Simulation summary

With rev-vdW-DF2, we obtain for CoCp2 adsorbed on bare Mo(110) (non-dissociative adsorption, θ = 0.89 nm⁻²) (remark: the same calculation in r2SCAN+rVV10 missed its lab check; partly dissociated, with a bond stretched by over 18%) an adsorption energy, defined as E(adsorbate/surface) − E(surface) − E(free adsorbate) of -3.42 eV.
With ωB97M-V/SMD//B3LYP-D4, we obtain for the aqueous cleavage of the Si-Si bond of Si(SiH3)F2-SiH3 (a cluster model of silicon) by HF2⁻ (3 further explicit waters, etchant at 1 mol/L, associative path) (remark: this method missed its lab check) a Gibbs energy change ΔG for forming the prereaction complex from the separated reactants at 25 °C of 14.7 kJ/mol, a ΔG(INT1, adduct) at 25 °C relative to separated reactants of -2.7 kJ/mol, a ΔG‡ of TS2 (Si–F bond making with H transfer, 25 °C) measured from the separated reactants of 29.3 kJ/mol, a ΔG of the second intermediate vs. separated reactants (adduct, 25 °C) of 19.8 kJ/mol, a Gibbs energy of the third transition state relative to the separated reactants (Si-Si breaks, 25 °C) of 53.5 kJ/mol and a free energy of the third intermediate, with the bond cleaved and a new group attached to the centre, with respect to the isolated reactants at 25 °C of 23.6 kJ/mol.
With r2SCAN+rVV10, we obtain for a free-standing (111) film of 5 cation layers cut from polar orthorhombic (Pca21) Hf0.5Zr0.5O2 (polar axis c, Hf and Zr in alternate planes, with 4 × (O replaced by 2 F) on each face per 45 Å² cell) (remark: not checked against measurements) a ⟨dM–O⟩ for μ_3-O at the positive polar surface of 2.08 angstrom, an average Bader charge of O_3c on the P+ surface of -1.28 e, a ⟨dM–O⟩ for μ_4-O at the positive polar surface of 2.21 angstrom and an average Bader charge of O_4c on the P+ surface of -1.33 e.
Calculations on lone Ta atom on a free-standing 1H-MoS2 sheet, one layer thick, with Nb substituting for one Mo (adsorption configuration, supercell of 81 atoms excluding the adatom) with r2SCAN+rVV10 yield a highest occupied molecular orbital (HOMO) energy with respect to the vacuum on the atom's side of the sheet of -4.77 eV and an energy of the lowest unoccupied state referenced to the atom-side vacuum level of -4.30 eV.
With DD-PBE0, we obtain for amorphous InHfZnO with metal composition In:Hf:Zn = 3:1:2 in atomic ratio (remark: a learned potential made the glass; not checked against measurements) an optical dielectric constant of 3.99.
With HSE06 ΔSCF on r2SCAN+rVV10 geometries, we obtain for a C atom (bonded to 3 C) of gaseous benzaldehyde (isolated-molecule calculation) a C 1s core ionization energy (vacuum-level reference, calibrated using one measured peak) of 290.83 eV and a C 1s binding energy shift relative to C bonded to 4 H in gas-phase CH4 of -0.01 eV.
With HSE06 ΔSCF on r2SCAN+rVV10 geometries, we obtain for an O atom (in C11H21O2; bonded to C, and to Si of the surface; accepting an H bond from O) of reacted 2,2,6,6-tetramethyl-3,5-heptanedione (enol) (turned into C11H21O2 (with H from the slab, on Si)) on silicon (100) surface in the 2×1 reconstruction with one hydrogen atom bonded to each dimer atom (coverage = 0.42/nm2) (remark: not checked against measurements; other products may be lower) a core-level O 1s binding-energy shift (relative to O bonded to C in gaseous Hthd) of -0.63 eV.
With r2SCAN+rVV10, we obtain for a surface Co atom (bonded to 12 Co; 2.0 Å below the surface's top heavy atom; one of 16 alike) of Co(0001) slab with H adatoms in threefold fcc sites at full monolayer coverage a shortest Co–Co bond length of 2.43 angstrom and a maximum Co–Co bond length of 2.50 angstrom.
Calculations on one oxygen atom introduced into the amorphous W2N structure (saddle point that sets the percolation threshold energy in one cell, nearby W at 1.94, 1.97 and 1.99 Å, not ZPE-corrected) with PBEsol on rescaled r2SCAN geometries (remark: not checked against measurements; a cell of the glass isn't fully settled; for H in metallic glasses such barriers are mostly above the measured ones; a learned potential made the glass) yield an overall activation barrier per atom for permeation from triplet O2 in the gas phase of -0.32 eV and an activation barrier for diffusion of 2.30 eV.
Calculations on symmetric [1-100] tilt GB on the (33-65) plane in hcp Ru with r2SCAN (remark: not checked against measurements; the work of separation may be too high; may not be converged) yield a W_sep of 5.13 J/m^2.
Calculations on Fe on the Ga site (Fe_Ga) in ZnGaInO4 in P2/m, #10 (Ga and Zn ordered in rows, charge +1, spin 2, about Cs symmetry, nucleus: Ga with 5 O at 1.87 to 2.15 Å, 3.32 Å from the atom with the most spin, mean of 2 alike) with HSE06 (remark: the isotropic part lacks core polarization) yield a ⁶⁹Ga isotropic hyperfine coupling of 7.63 MHz and a b(⁶⁹Ga) (axial hf term, A∥ = a + 2b) of 0.88 MHz.
With r2SCAN+rVV10, we obtain for an N atom (bonded to 2 C and Si, and to Zr of the surface; one of 2 alike) of intact adsorbed SiMe2(NMe2)2 on clean m-ZrO2(-111) (coverage = 0.75/nm2) a d_min(N–C) of 1.48 angstrom, a maximum N–C bond length of 1.49 angstrom, a bonded N–Si distance of 1.80 angstrom, an interatomic distance of the N-Zr bond (adsorbate to substrate) of 2.54 angstrom and a vertical distance above the highest heavy atom of the adsorbate-free surface of 1.7 angstrom.
Calculations on a C atom (bonded to 3 H and C; one of 4 alike) of intact adsorbed SiH3(NiPr2) on clean NiSi(010) surface (indexed in Pnma with b as the shortest axis) (coverage = 0.89/nm2) with r2SCAN on r2SCAN+rVV10 geometries (remark: the thin slab distorts; the surface is metastable, as it has a lower form) yield an atoms-in-molecules (AIM) charge on C in the ground state of -0.03 e, an atoms-in-molecules (AIM) charge on C with the core vacancy present and its charge counted of -1.14 e, an adsorbate Bader electron gain in the core-hole state (overstates charge transfer) of 0.42 and a CLS_max − CLS_min for C 1s over like atoms (initial state) of 0.25 eV.
With ωB97M(2)//PBE0-D3(BJ), we obtain for the gas-phase reaction Ga(OMe)3 + H2S → Ga(OMe)2(SH) + MeOH (remark: not checked against measurements; the reactants first form a complex; the barrier from the reactants' complex may be much higher) a single-step enthalpy of the transition state relative to separated reactants at 298 K of -18.0 kJ/mol.
Calculations on the fcc Ag (bottom) / fcc Cu (top) interface on (111) planes (layers listed bottom to top, 3:4 commensurate supercell, up to 0.3% strain, close-packed directions misaligned by 30° between successive crystals) with r2SCAN (remark: this method missed its lab check; an idealized interface) yield an Ag/Cu work of adhesion, Ag lower and Cu upper of 2.04 J/m^2.
With r2SCAN + SOC + Boltzmann transport with a constant mean free path, we obtain for Sn5Ir6B2 in P-62m, #189 (relaxed using the r2SCAN functional) (remark: the same calculation in r2SCAN missed its lab check) a 295 K ordinary Hall coeff. (low field, B along a, − for electrons, + for holes) of 3.15 ×10⁻¹⁰ m³/C, an ordinary Hall resistivity per unit field ρH/B at 295 K for weak B along c (negative for electron-like conduction) of -0.120 ×10⁻¹⁰ m³/C and an ordinary ⟨RH⟩ (295 K, B → 0, orientation average) of 2.06 ×10⁻¹⁰ m³/C.
With ωB97M-V//ωB97X-D3(BJ), we obtain for the gas-phase dissociative electron attachment e⁻ + SiCl2Br2 → SiClBr2 + Cl⁻ (remark: not checked against measurements) a minimum energy thermochemically required for the reaction at 0 K of 1.03 eV.
With transition-state theory on HSE06-D3(BJ)//r2SCAN+rVV10, we obtain for the reaction Cl* + H* → HCl(g) (recombinative desorption) at neighbouring atoms of two dimers in one row (Ge-Cl and Ge-H) on otherwise H-covered Si(001)-2×1, with its top three layers of Ge (2.36 nm² surface cell) (remark: r2SCAN+rVV10 missed its lab check on barriers; its electronic state is in doubt; the saddle may be that of another motion) a base-10 logarithm of the barrier-crossing rate constant in s⁻¹ at 400 °C of -4.5, a base-10 logarithm of the barrier-crossing rate constant in s⁻¹ at 600 °C of 0.0, a base-10 logarithm of the barrier-crossing rate constant in s⁻¹ at 800 °C of 2.8 and a base-10 logarithm of the barrier-crossing rate constant in s⁻¹ at 1000 °C of 4.7.
Calculations on the aqueous cleavage of the Si-C bond of Si(OH)3-CH2Cl (a cluster model of a low-k film, as made or after a plasma) by acid hydrolysis with H3O⁺ (explicit solvation by 3 extra waters, 1 molar etchant, direct channel, not via an adduct) with DLPNO-CCSD(T)/CBS//B3LYP-D4 plus ωB97M-V/SMD solvation (remark: this method missed its lab check; probably too high, as the hydronium must stay beside the bond) yield a Gibbs free energy barrier at 25 °C (largest rise from the reactants or any preceding minimum) of 206.8 kJ/mol and a per-bond log10 TST rate (rate in s⁻¹) for 1 M etchant at T = 25 °C of -23.4.
With PBE0-D3(BJ)//ωB97X-D3(BJ), we obtain for the gas-phase dissociative electron attachment e⁻ + NiHCl → NiH + Cl⁻ (remark: not checked against measurements) a minimum energy thermochemically required for the reaction at 0 K of -0.04 eV.
Calculations on the gas-phase ion-pair dissociation e⁻ + BCl3(OH2) → BCl2(OH2)⁺ + Cl⁻ + e⁻ with PBE0-D3(BJ)//ωB97X-D3(BJ) (remark: not checked against measurements) yield a minimum energy thermochemically required for the reaction at 0 K of 7.10 eV.
Calculations on the nonpolar orthorhombic Pbcn polymorph of Hf0.5Zr0.5O2 at an Cd cation fraction of 3.12% and a compensating O-vacancy site fraction of 1.56% (zero stress, one Zr16Hf15CdO63 special quasirandom structure (SQS)) with r2SCAN+rVV10 (remark: not checked against measurements) yield a total energy difference with respect to the polar Pca2_1 polymorph of 108.6 meV per formula unit.
With HSE06, we obtain for an interstitial Fe atom (Fe_i) in zinc-blende GaAs in F-43m, #216 (remark: a lower state may be missing; a charge may not be stable; a further charge may be stable; this method missed its lab check) a most positive stable charge state of 2 e.
With ωB97M-V/SMD//B3LYP-D4, we obtain for the second transition state in the aqueous cleavage of the Si-N bond of Si(NH2)2(OH)-NHSiH3 (a cluster model of silicon nitride) by acid hydrolysis with H3O⁺ (no further explicit waters, etchant at 1 mol/L, associative path; at this point: H transfer) a Wiberg bond index (WBI) for the Si-N bond to the departing group of 0.50, a charge of the central Si in Knizia's intrinsic atomic orbital scheme of 1.83 e and an IAO charge q(N) of the leaving atom of -1.09 e.